Calculations on gaseous SbO(OH) (name: hydroxooxoantimony) with ωB97X-D3(BJ) yield a vibrational wavenumber in the harmonic approximation (mode 1 out of 6, lowest first) of 240 cm-1, a vibrational wavenumber in the harmonic approximation (mode 2 out of 6, lowest first) of 503 cm-1, a vibrational wavenumber in the harmonic approximation (mode 3 out of 6, lowest first) of 651 cm-1, a vibrational wavenumber in the harmonic approximation (mode 4 out of 6, lowest first) of 853 cm-1, a vibrational wavenumber in the harmonic approximation (mode 5 out of 6, lowest first) of 924 cm-1 and a vibrational wavenumber in the harmonic approximation (mode 6 out of 6, lowest first) of 3827 cm-1.

With r2SCAN-D4//ωB97X-D3(BJ), we obtain for the precursor complex for the gas-phase reaction between MoOF4 and Si(NH2)4 giving Mo(OSi(NH2)3)(NH2)F4 (singlet; second reactant: a molecular model of an amino group; surface modeled: silicon nitride) (remark: not checked against measurements) an enthalpy at 298 K with respect to the infinitely separated reactants of -68.3 kJ mol⁻¹.